DFT results

CsMg4SbBi2 in P4/mmm, #123 by r²SCAN+D3(BJ)-ATM (remark: doubtful) → CBM effective mass 0.35 m_e
YCsSeTe in R3m, #160 by DFT (LDA) → CBM effective mass 0.47 m_e
ZnLiNaSe2 in P3m1, #156 by DFT-PBEsol → CBM effective mass 0.13 m_e
Na3TaS4 in P-43m by DFT-PBEsol (remark: doubtful) → CBM effective mass 2.24 m_e
Be2Si2P3Bi in C2, #5 by DFT-PBEsol (remark: doubtful: the gap is so narrow that the bands may be inverted) → CBM effective mass 0.22 m_e
Zn2AcPAsN3 in Cm, #8 by EV93 → CBM effective mass 0.29 m_e
ZrSnI5Cl in P1, #1 by DFT-r2SCAN → CBM effective mass 0.50 m_e
Pb4CdTe5 in I4/mmm, #139 by rMS-RPBEl (remark: doubtful: the gap is so narrow that the bands may be inverted) → CBM effective mass 0.15 m_e